| Crystal | Symmetry | Theory | CBM effective mass [m_0] |
|---|---|---|---|
| SrGa2TiO6 | R32 | LAK | 1.15 |